DFT results

1. TaNi₂Te₂Se (P2₁/m): r2SCAN+rVV10 n(Ni 3d) per atom summed over filled states 8.9, occupied Ni 3d band center relative to the Fermi level -1.90 eV, n(Ta 5d) per atom summed over filled states 4.1, occupied Ta 5d band center relative to the Fermi level -2.96 eV, n(Te 5s) per atom summed over filled states 1.8, occupied Te 5s band center relative to the Fermi level -11.63 eV
2. lanthanum scandium borate (LaSc₃(BO₃)₄) (C2/c): r2SCAN avg. Bader charge (La) 2.27 e, avg. Bader charge (Sc) 2.18 e, avg. Bader charge (B) 2.42 e, avg. Bader charge (O) -1.54 e